DFT results

Crystal & Space group & Case & Functional & Remark & Result \\
\hline
Zr$_3$Pd$_{12}$In & P4/mmm & neutral missing Zr atom (v$_{\mathrm{Zr}}$) (site 2 of 2), 32-site supercell, all Δμ = 0 relative to the elemental phases & r²SCAN+SOC & doubtful: it includes the strain energy of another functional's geometry & formation enthalpy 4.99 eV \\
TiCoGe & - & (10-10) film, about 10 Å thick (on the ordered crystal's own axes) & SOGGA & - & work function Φ 4.74 eV \\
Hg6SSe5 & Cm & neutral Se vacancy (site 4 of 5), 24-atom cell & HSE06 & - & calculated max. energy gap near E$_F$ 0.619 eV; calculated highest occupied to lowest unoccupied eigenvalue gap 0.619 eV \\
CoCu$_2$Al & C2/m & - & PBEsol & without LO-TO splitting & top zone-centre optical mode 343 cm-1 \\
zinc tungstate & P2/c & vanadium at the Zn position, substitution level 1/4 & r2SCAN & - & a 4.675 Å; cell parameter along the b axis 5.717 Å; lattice parameter c 4.955 Å; average nearest-neighbor distance at the 6-coordinate dopant site 2.070 Å; relative variation of the volume per atom 0.006 % \\
Co$_2$ZnAl$_3$ & P4/mmm & (101) surface, film 10.9 angstroms in thickness & r2SCAN & - & mean nearest-neighbor separation 2.447 Å; slab thickness d between the centres of the outermost atoms 10.21 Å; minimum atomic pair distance r$_{min}$ 2.401 Å \\
Zr$_5$RhZn$_4$ & P4/mmm & - & PBEsol & - & C33 153.9 GPa; C44 47.05 GPa; ν$_{VRH}$ 0.364; longitudinal sound speed in the polycrystalline material 4.820 km/s; transverse acoustic velocity v$_T$ in polycrystalline form 2.228 km/s; θ$_D$ from the mean sound velocity 286.6 K \\
YAgS2 & P3m1 & neutral Y-on-Ag antisite, 36-atom cell, from the pure elements & HSE06 & doubtful: it includes the strain energy of another functional's geometry & formation enthalpy -0.59 eV \\
SnS2 & I41/amd & Ir substituting for Sn, 1 in 8 & r2SCAN & - & substitution energy E$_{sub}$ 0.22 eV \\
Mn3Sn2S2 & R-3m & neutral Sn vacancy (6-fold site), 28-atom cell & r2SCAN & - & calculated highest occupied to lowest unoccupied eigenvalue gap 0.000 eV \\
FePt4Ni4 & I4/mmm & (100) surface, 7.8 Å film & PBEsol & - & work function Φ 4.95 eV \\
sodium hexafluorostannate & P$\bar{3}$1m & neutral missing F atom (v$_{\mathrm{F}}$), supercell of 27 atoms & MN15-L & - & net μ$_{spin}$ per cell 1 Bohr magnetons; max. atomic spin moment m$_s$ 0.523 Bohr magnetons \\